Calculated properties

* Mo1 Se2 Te2 W1 in P3m1, #156, +1.6% strain applied along the [1-100] axis: rev-vdW-DF2 (remark: doubtful: the gap is so narrow that the bands may be crossed or inverted) calculated band gap 0.12 eV